{"formula": "m-HfO2", "case": "W at the Hf position adjacent to C at the O position, charge -2, spin 1, on the O site with 4 Hf at a mean 2.20 Å, about C1 symmetry, nucleus: Hf with 7 O at 2.03 to 2.27 Å, 3.92 Å from the atom with the most spin", "xc": "DD-PBE0 on HSE06 geometries", "integrated spin magnetization in the atom's Voronoi volume [electrons]": 0.009}
{"formula": "4H-SiC", "case": "Sc at the Si position adjacent to B at the C position, 4H polytype, charge -1, spin 1/2, on the hexagonal site of C and the quasi-cubic site of Si, about Cs symmetry, nucleus: Sc with 3 C at 2.11 to 2.15 Å and 1 B at 2.15 Å, part of the defect, 2.15 Å from the atom with the most spin", "xc": "r2SCAN on HSE06 geometries", "integrated spin magnetization in the atom's Voronoi volume [electrons]": 0.208}
{"formula": "c-Si", "case": "Ni in an interstitial position adjacent to Sn at a substitutional site, charge +1, spin 1/2, about Cs symmetry, nucleus: Si with 4 Si at 2.34 to 2.47 Å and 1 Ni at 2.37 Å, 2.37 Å from the atom with the most spin, mean of 2 alike", "xc": "PBEsol on HSE06 geometries", "remark": "sensitive to the k-mesh", "integrated spin magnetization in the atom's Voronoi volume [electrons]": 0.015}
{"formula": "ordered Hf0.5Zr0.5O2", "sg": "Pc", "case": "H in an interstitial position adjacent to La at the Zr position, polar orthorhombic phase, Hf and Zr in alternate (001) planes, charge -1, spin 1/2, about C1 symmetry, nucleus: Zr with 7 O at 2.12 to 2.38 Å and 1 H at 2.43 Å, with the most spin", "xc": "HSE06", "remark": "this charge is never the stable one", "integrated spin magnetization in the atom's Voronoi volume [electrons]": 0.446, "site-projected net spin of s character (PAW sphere) [electrons]": 0.037, "local p-channel spin population (PAW-sphere projection) [electrons]": -0.001, "d-projected spin magnetization within the atom's PAW sphere [electrons]": 0.340, "f-orbital spin population in the atom's PAW sphere [electrons]": 0.001}